Simulation summary

With r²SCAN, we obtain for CaRh$_{2}$B$_{2}$ (space group Fddd) a density of electronic states at ε$_{F}$ of 0.16 per eV per atom.
With r²SCAN, we obtain for La$_{2}$Co$_{5}$Zn$_{5}$ (space group Pmmm) a density of electronic states at ε$_{F}$ of 0.58 per eV per atom.
With r²SCAN, we obtain for SrMg$_{3}$Zn (space group P2$_{1}$/m) a density of electronic states at ε$_{F}$ of 0.49 per eV per atom.
With r²SCAN, we obtain for Y$_{6}$PtP$_{2}$Se$_{3}$ (space group C2/m) a density of electronic states at ε$_{F}$ of 0.47 per eV per atom.
With r²SCAN, we obtain for Sr$_{2}$MgAg$_{3}$In$_{4}$ (space group P$\bar{4}$m2) a density of electronic states at ε$_{F}$ of 0.52 per eV per atom.
Calculations on Ca$_{8}$Au$_{2}$Al (space group C2/m) with r²SCAN yield a density of electronic states at ε$_{F}$ of 0.58 per eV per atom.
With r2SCAN+rVV10, we obtain for La7AsBr12 (space group No. 148) a density of electronic states at ε$_{F}$ of 0.26 per eV per atom.
With r²SCAN, we obtain for Zr$_{2}$Ni$_{3}$P$_{3}$ (space group Pnma) a density of electronic states at ε$_{F}$ of 0.47 per eV per atom.